orthorhombic Bi1 Cu2 O6 P1 (No. 62) by hybrid DFT (HSE06) → calculated min. direct gap 3.64 eV, crystallographic density D<sub>x</sub> 6.39 g cm⁻³, energy relative to the most stable decomposition products 3 meV/atom
triclinic Ac3 Be4 O10 Y1 (No. 1) by hybrid DFT (HSE06) → calculated min. direct gap 5.92 eV, calculated fundamental gap including spin–orbit effects 5.88 eV
orthorhombic Cs2 Hf1 N3 O1 Ta1 (No. 61) by hybrid DFT (HSE06) → calculated min. direct gap 3.44 eV
SiC (Pm-3n) by hybrid DFT (HSE06) → calculated min. direct gap 3.05 eV, crystallographic density D<sub>x</sub> 2.66 g cm⁻³, energy relative to the most stable decomposition products 248 meV/atom [measured: SiC (cubic, F-43m): smallest direct gap = 6.0 eV (300 K); SiC (hexagonal, P63mc): density = 3.21 g/cm³ (293 K)]
monoclinic Be5 Cd1 Se6 (No. 8) by hybrid DFT (HSE06) → calculated min. direct gap 3.58 eV, calculated fundamental gap including spin–orbit effects 3.27 eV, crystallographic density D<sub>x</sub> 4.66 g cm⁻³, energy relative to the most stable decomposition products 50 meV/atom
orthorhombic N4 Si1 Sr2 Ti1 (No. 29) by DFT (r2SCAN) → calculated min. direct gap 3.07 eV
trigonal In2 O6 Te1 (No. 150) by hybrid DFT (HSE06) → calculated min. direct gap 3.17 eV, crystallographic density D<sub>x</sub> 6.79 g cm⁻³, energy relative to the most stable decomposition products -107 meV/atom
trigonal ordered CdSe<sub>0.8</sub>S<sub>0.2</sub> (No. 156) by hybrid DFT (HSE06) → calculated min. direct gap 1.57 eV
stannite Cu<sub>2</sub>CdSnS<sub>4</sub> by hybrid DFT (HSE06) → calculated min. direct gap 1.09 eV [measured: band gap = 1.29 eV (stannite, direct)]
rhombohedral As1 Ga1 Mg1 S1 (No. 160) by hybrid DFT (HSE06) → calculated min. direct gap 1.96 eV, calculated fundamental gap including spin–orbit effects 1.85 eV
rhombohedral Ge1 I6 Sn2 (No. 148) by hybrid DFT (HSE06) → calculated min. direct gap 2.44 eV
rhombohedral Mg1 O7 Pd3 (No. 148) by hybrid DFT (HSE06) → calculated min. direct gap 3.04 eV
monoclinic P4 Pd1 Pt1 (No. 14) by hybrid DFT (HSE06) → calculated min. direct gap 1.34 eV
CuBe2GaTe4 (I-42m) by hybrid DFT (HSE06) → calculated min. direct gap 2.30 eV
alpha-GaO(OH) (No. 62) by hybrid DFT (HSE06) → calculated min. direct gap 5.43 eV [measured: GaO(OH) (α, orthorhombic, Pnma): optical gap = 5.27 eV (direct allowed, sol-gel film on quartz annealed at 300 C, UV-VIS absorption)]
rhombohedral ordered K<sub>0.75</sub>Li<sub>0.25</sub>Br (No. 167) by hybrid DFT (HSE06) → calculated min. direct gap 5.38 eV